Computed values

- Ga2AlN3 (Imm2, orthorhombic): DFT (r2SCAN) crystal density 5.22 g/cm^3, formation energy with respect to competing phases 13 meV/atom, E_coh 4.91 eV per atom